Within DFT (r2SCAN), FePd2Se2 (space group Ibam) is found to have a density of states within about 0.4 eV of the Fermi level of 0.511 states/eV per atom, a spin polarisation near the Fermi level of -6.76 % and a largest spin moment on one atom of 1.774 μB.

Ta replacing Sc in Rh9 Sc2 W1 (space group P4/mmm) (1 in 8) was studied in PET-OMat-S (machine-learned potential), where its substitution energy equals -0.08 eV.

Ga substituting for Pb (site 1 of 3) in SrPb3Ti4O12 (space group Amm2) (1 in 6) was studied in hybrid DFT (HSE06), where its computed gap between filled and empty levels equals 1.688 eV, its net spin moment of the cell equals 1 μB and its largest spin moment on one atom equals 0.222 μB.

Lu1 S4 Te2 Y3 (space group C2) was studied in PET-OMat-S (machine-learned potential), where its energy of formation equals -1.88 eV per atom.

Cs3KNiO4 (space group Cm) was studied in PET-OMat-S (machine-learned potential), where its transverse speed of sound in a polycrystal equals 1.590 km/s and its elastic Debye temperature equals 181.5 K.

Within DFT-PBEsol, Cu substituting for Ag in LaY4Ag (space group P4/mmm) (1 in 4) is found to have a substitution energy of 0.31 eV.

Within SOGGA, Ge1 Nb1 O6 Sc1 (space group P4_2nm) is found to have a computed widest gap near the Fermi level of 2.009 eV and a computed gap between filled and empty levels of 2.009 eV.

Mo replacing In in In2 O7 Si2 (space group C2/m) (1 in 6) was studied in r2SCAN+rVV10, where its net spin moment of the cell equals 3 μB and its largest spin moment on one atom equals 1.945 μB.

Within DFT (r2SCAN), the neutral Li vacancy (site 1 of 2) in Li2 Mg1 N2 Zn1 (space group R3m) (24-atom cell, from the pure elements) is found to have a defect formation energy of 2.06 eV.

Gd substituting for Ti (12-fold site) in Ti5Se4 (space group I4/m) (1 in 15) was studied in DFT-PBEsol, where its density of states within about 0.4 eV of the Fermi level equals 0.794 states/eV per atom, its spin polarisation near the Fermi level equals -3.01 %, its net spin moment of the cell equals 7.894 μB and its largest spin moment on one atom equals 6.998 μB.

The neutral Hf vacancy (site 2 of 4) in Hf4 Se5 Te5 Zr1 (space group P3m1) (45-atom cell) was studied in optB86b-vdW, where its density of states within about 0.4 eV of the Fermi level equals 0.256 states/eV per atom.

Ti5VRh6 (space group Immm) was studied in hybrid DFT (HSE06) (remark: doubtful: it includes the strain energy of another functional's geometry), where its energy of formation equals -0.92 eV per atom.